DFT results

| compound | symmetry | functional | result |
|---|---|---|---|
| C20H11ClN2O3 | P-1 | r2SCAN+rVV10 | Cl-site Vzz 34.2 ×10²¹ V/m²; η of the EFG at Cl 0.13; magnitude of the Cl quadrupole coupling constant 67.6 MHz; max. NQR freq. (Cl) 33.9 MHz |
| ScHfNi2 | Fm-3m | r²SCAN | ε2^inter(0.5 eV) 24; ε2^inter(0.75 eV) 17; ε2^inter(1 eV) 16; ε2^inter(1.25 eV) 10; ε2^inter(1.5 eV) 6.3; ε2^inter(2 eV) 8.7 |
| HfSeS | P3m1 | GW (G0W0@r2SCAN) | calculated bandgap 1.80 eV |
| GaPd5 | Cmmm | r²SCAN | plasma energy ħω_p 4.74 eV; root-mean-square Fermi velocity 3.77 ×10⁵ m/s; ρ·λ 10.1 ×10⁻¹⁶ Ω m²; ħω_p,min 3.97 eV; maximum plasma energy ħω_p 5.55 eV; ρ × λ (best axis) 7.31 ×10⁻¹⁶ Ω m² |
| InAuCa4 | P21/m | r²SCAN | volume 30.9 Å3/atom |
| CsK2BO3 | Pmmn | r²SCAN | density of states effective mass for electrons 0.47 mₑ; NC (300 K) 8.1e+18 cm^-3; energy separation to the next conduction band 1.27 eV; valence-band hole effective mass 4.8 mₑ; valence band DOS mass 4.6 mₑ; valence band effective density of states Nv at 300 K 2.5e+20 cm^-3 |
| TlPu(CO3)2 | C2/c | HSE | calculated bandgap 3.61 eV |
| LaSrON | R3m | r²SCAN | La–N nearest-neighbor distance 2.48 Å; Sr–O nearest-neighbor distance 2.61 Å |
| TaK3Te2S2 | Fmm2 | r2SCAN + SOC | spin splitting ΔEVB 6 meV; linear spin-splitting coefficient for holes 0.06 eV Å; CB spin splitting 3 meV; spin-splitting strength α in the conduction band 0.23 eV Å |
| Ba3InRhO6 | R-3c | r²SCAN | magnitude of the In quadrupole coupling constant 175 MHz; max. NQR freq. (In) 29.1 MHz; Rh-site Vzz 2.98 ×10²¹ V/m²; η of the EFG at Rh 0.00; O-site Vzz -6.49 ×10²¹ V/m²; η of the EFG at O 0.89 |
| Hf2FeF11 | Ibam | r2SCAN+U | density of states effective mass for electrons 24 mₑ; NC (300 K) 2.9e+21 cm^-3; ΔE to next CB (same spin) 0.00 eV; valence-band hole effective mass 12 mₑ; valence band DOS mass 12 mₑ; valence band effective density of states Nv at 300 K 1.1e+21 cm^-3 |
| Mo5V6Sb | Immm | r²SCAN | occupation n_5p per Sb atom 3.6; band center ε_5p − EF of occupied Sb states -4.82 eV |